Computed values

| compound | symmetry | system | functional | remark | result |
|---|---|---|---|---|---|
| amorphous GeSe | - | reaction Ge-Se + NH3 → Ge-NH2 + H-Se of one molecule with one Ge-Se bond, at one 2.5 Å bond picked for a low transition state, with the attacked Ge bonded to 2 Se, and the leaving Se to 2 Ge at an angle of 93° to the bond | PBE0-D3(BJ) on r2SCAN+rVV10 geometries | a learned potential made the glass; the attacked bond doesn't fully break | calculated transition-state band gap at Γ 1.83 eV; calculated cell bandgap at the Γ point after the reaction 1.83 eV |
| gaseous ZrCl2(NEtMe) | - | name: dichloro(ethylmethylamido)zirconium | CCSD(T)//ωB97X-D3(BJ) | not checked against measurements | first vertical ionization energy 6.87 eV; adiabatic ionization potential with rearrangement of the cation 6.59 eV; vertical electron affinity 0.83 eV; EA (adiabatic) 0.91 eV; VDE of the anion 0.95 eV |
| monoclinic HfO$_{2}$($\bar{1}$11) fluorinated to 18.3 F atoms/nm² | - | surface O atom (bonded to 3 Hf, and to O of the adsorbate; 3.1 Å below the adsorbate-free surface's top heavy atom) beside adsorbed atomic O, adsorbed at a surface density of 0.76 × 10¹⁴ per cm² | PBEsol ΔSCF on r2SCAN+rVV10 geometries | its lab check passed, but had no case like this; the surface is metastable, as it has a lower form; a bond of the surface opens; less sure, as electrons probably drifted into a level that the hole pulls down | binding energy E$_{b}$ of the oxygen 1s level with respect to the vacuum level of the surface without adsorbates (calibrated to one measured line) 540.60 eV; oxygen 1s core-electron binding energy shift (ΔCEBE) from the same level in the substrate 2.77 eV |
| third transition state in the aqueous cleavage of the In-O bond of In(OH)2(H2O)-OIn(OH)2(H2O) (a cluster model of In2O3) by oxalic acid | - | 3 further explicit waters, etchant at 1 mol/L, a path on which the metal first binds the new group; at this point: In-O breaks | ωB97M-V/SMD//B3LYP-D4 | - | WBI of the In–O bond to the leaving group 0.09; intrinsic atomic orbital (IAO) charge on the In center 1.60 e; IAO partial charge of the leaving oxygen atom -0.89 e |
| alpha-aluminium oxide | - | Nb replacing Al (Nb$_\text{Al}$), charge -1, spin 3/2, about C3 symmetry, nucleus: Al with 6 O at 1.79 to 2.01 Å, 3.24 Å from the atom with the most spin, mean of 3 alike | r2SCAN on HSE06 geometries | - | ²⁷Al C$_{Q}$ -5.12 MHz; spin density integrated over the atom's Voronoi cell 0.006 electrons |
| the reaction HCOOH* → HCOO* + H* on Rh(211) precovered with 1.7 (EtCp) per nm² | - | 1.78 nm² cell | RPBE//rev-vdW-DF2 | - | activation barrier relative to the adsorbed reactant 0.33 eV; reverse activation energy relative to the separately adsorbed products 1.24 eV |
| single H dopant replacing a host atom 3.7 Å under the Cu(110) surface | - | H sitting off-center within the vacancy, E$_{f}$ of the vacancy included | RPBE on rescaled rev-vdW-DF2 geometries | the same calculation in rev-vdW-DF2 missed its lab check on pure metals | defect formation energy of substitutional H at Cu site, referenced to gaseous ½ H$_{2}$ and elemental solid Cu 1.31 eV |
| reaction of the H$_{2}$F$_{3}$⁻ anion with Si(OH)F$_{2}$–OSi(OH)$_{3}$ (model compound for SiO$_{2}$) that cleaves the Si–O linkage in water | - | extra explicit waters: 3, etchant: 1 M, mechanism: associative | LC-ωPBE-D3(BJ)/SMD//B3LYP-D4 | this method missed its lab check; the change with temperature is unreliable | log10 of the Eyring rate constant per bond (s⁻¹) at 80 °C and 1 M etchant 7.6 |
| the reaction Ru(acac)2(CO)2* → Ru(acac)2(CO)* + CO* on Ru(0001) precovered with 5.7 CO per nm² | - | 1.59 nm² cell, acac: acetylacetonate | rev-vdW-DF2 | this method missed its lab check on clean surfaces' barriers; any barrier to entering the layer is left out | E$_{TS}$ − E(gas-phase reactant) -2.61 eV |
| amorphous Ga-Zn oxide (Ga:Zn = 1:2) | - | Ga atom (with a share of the trapped electrons; neighbours O at 1.89, 1.93 and 1.96 Å; nearest metal Ga at 2.52 Å; 1.64 Å from the defect) at an O vacancy with one H 2.8 Å away (charge -1; as H on metal; the missing O was bonded to 3 Ga; the metals nearest to the vacant site are Ga at 1.5 Å, Ga at 1.6 Å, Ga at 2.5 Å, Zn at 3.3 Å and Zn at 3.7 Å) | r2SCAN | not checked against measurements; a learned potential made the glass; metals trap two of the electrons, and in HSE06 such forms are almost never as stable as charge +1; without the cell's charged background, about 0.2 eV higher per unit of positive charge; with the core hole its sign may differ | ΔE$_{B}$(Ga 1s, initial state) with respect to the pristine-film Ga average 0.19 eV; change in the atom's initial-state Ga 1s binding energy on introducing the defect -0.04 eV |
| initially bare 4H-SiC(11$\bar{2}$0) after adsorption of 1.9 Cl per nm² | - | reaction HCl(g) → Cl(surface) + 1/2 H2(g), 1.07 nm^2 surface supercell | r2SCAN+rVV10 | this method missed its lab check on metals | mean energy of reaction for building up this coverage from zero -1.51 eV |
| a-Ga-Zn-O (cation ratio Ga:Zn = 2:1) | - | O atom (bonded to 3 Ga at 1.90 to 1.92 Å), no defects, quench #7 | HSE06 on r2SCAN geometries | such values missed their lab check; a learned potential made the glass | nuclear quadrupole coupling constant C_Q of ¹⁷O 6.50 MHz |
| decomposition of surface-bound (CH3)2NNH2 to surface-bound CH3N(CH2)NH2 and H on Mo(110) with 3.6 coadsorbed PF3 per nm² | - | A = 1.12 nm² | harmonic transition-state theory on RPBE//rev-vdW-DF2 | may be too fast, as any rise to the separated fragments isn't counted | log10 k$_{fwd}$ (s⁻¹) at 200 °C 6.7; log10 k$_{fwd}$ (s⁻¹) at 300 °C 7.8; log10 k$_{fwd}$ (s⁻¹) at 400 °C 8.5 |
| cubic diamond (carbon) | - | pair made of a C interstitial and a C interstitial (C$_\text{i}$–C$_\text{i}$), charge -1, C1 symmetry, further mode above the host's phonon bands: the 2nd highest of 3, largest on a C with 4 C as neighbours | r2SCAN | - | harmonic vibrational frequency 1478 cm-1 |
| Al1 C1 Ti2 | P6$_{3}$/mmc | Ir$_\text{i}$ diffusion | r2SCAN | - | magnetic moment of Ir in the lowest-energy state 0 μ_B; defect-induced volume change upon relaxation, lowest-energy state 9.3 Å³; closest Ir-Al contact in the lowest-energy structure 2.34 Å; closest Ir-Ti contact in the lowest-energy structure 2.62 Å |
| diamond-cubic germanium | Fd$\bar{3}$m | substitutional Cr atom (Cr$_\text{Ge}$), at the measured lattice, charge -1, spin 3/2, about C3v symmetry, nucleus: Ge with 4 Ge at 2.43 to 2.45 Å, 6.12 Å from the atom with the most spin, mean of 3 alike | PBEsol on HSE06 geometries | may be spin-contaminated; sensitive to the k-mesh | spin density integrated over the atom's Voronoi cell 0.005 electrons |
| cleavage of the Ti–O bond by aqueous F⁻ in the Ti(OH)$_{2}$F-OTi(OH)$_{3}$ cluster model of TiO$_{2}$ | - | explicit solvation by 3 further H2O, 1 mol dm⁻³ etchant, mechanism in which the metal first coordinates the new ligand | r2SCAN-D4/SMD//B3LYP-D4 | this method missed its lab check; includes the metal's uptake of water; the metal may hold too few waters; forms with a further bridge, which can be much lower, were left out | Gibbs free energy change from the separated reactants to the product complex at 25 °C -12.9 kJ mol⁻¹ |
| HfSiO4 | I41/amd | W on Hf's site | r2SCAN | the spin is unsure | N$_{unpaired}$ (q = +2) 0.0; N$_{unpaired}$ (q = +1) 1; N$_{unpaired}$ (q = 0) 2; N$_{unpaired}$ (q = -1) 3; W site-projected magnetic moment inside the PAW augmentation sphere, defect charge +1 0.86 μ_B; W site-projected magnetic moment inside the PAW augmentation sphere, defect charge 0 1.74 μ_B |
| rutile TiO$_{2}$ with 2 Ti replaced by Al and 1 oxygen vacancy in a supercell of 8 formula units | - | epitaxial (110) film at 50% of the coherent strain on RuO$_{2}$, lowest in energy of the configurations tested, space group Cm, referred to ideal rutile axes, a ≤ b | r2SCAN+rVV10 | not checked against measurements; the film keeps a shear from its dopants' order; undoped rutile TiO2 comes out much too soft; includes local shifts around the defects | ionic polarisation using formal charges 13.7 μC cm⁻² |
| wurtzite zinc(II) oxide | P6$_{3}$mc | P replacing O (P$_\text{O}$), spin state with total moment 1 μB for defect charge 0 and 0 μB for defect charge -1 | HISS | the carrier changes its orbital on the way; from an extrapolated curve; such barriers missed their lab check, and real ones can be far lower | classical activation energy for hole capture at charge -1, from the CC diagram 1.00 eV |
| Al1 Mo3 | Pm$\bar{3}$n | Cr$_{3}$Si structure, under uniaxial tensile stress along [111] | PBEsol | - | true axial stress σ$_{t}$ under 15% tensile strain 30.2 GPa; true axial stress σ$_{t}$ under 17.5% tensile strain 32.4 GPa; true axial stress σ$_{t}$ under 20% tensile strain 33.7 GPa; true axial stress σ$_{t}$ under 21.3% tensile strain 33.8 GPa; true axial stress σ$_{t}$ under 22.5% tensile strain 33.7 GPa; true axial stress σ$_{t}$ under 25% tensile strain 32.5 GPa |
| reaction Co(acac)3* → Co(CH3C(O)CHC(CH2)O)(acac)2* + H* on Si-terminated CoSi2(111) precovered with 4.0 CH3 per nm² | - | 1.49 nm² cell, acac: acetylacetonate | r2SCAN+rVV10//rev-vdW-DF2 | the same calculation in rev-vdW-DF2 missed its lab check on clean surfaces' barriers; it binds differently on the clean surface | coverage-induced shift of the transition-state energy from its clean-surface value, both relative to the gas phase 0.60 eV |
| Al-site-doped AlP (F-43m) with 3.8×10²⁰ Zn atoms per cm³ (1.56% of that sublattice) | - | regularly spaced neutral dopants, constrained to the pristine r2SCAN cell, no SO coupling | r2SCAN | not checked against measurements | calculated band gap E$_{g}$ of the undoped host 1.933 eV |
| amorphous phase of In-Ga-Zn-O with 3:2:1 cation stoichiometry | - | Zn atom (bonded to 5 O; to 4 O without the defect; 2.39 Å from the defect) at interstitial H (charge +1; as a hydroxyl; nearest metals Zn at 2.4 Å, In at 2.5 Å, Zn at 2.5 Å, Ga at 2.6 Å and Zn at 2.7 Å) | LAK on r2SCAN geometries | such values missed their lab check; a learned potential made the glass | zinc-67 quadrupolar coupling C_Q 17.7 MHz |